Calculated properties

Calculations on neutral antisite antimony on the sulfur sublattice in BiSbSTe2 in R3m, No. 160 (35-atom cell, from the pure elements) with PBE+D3(BJ) yield an E_form of 1.74 eV.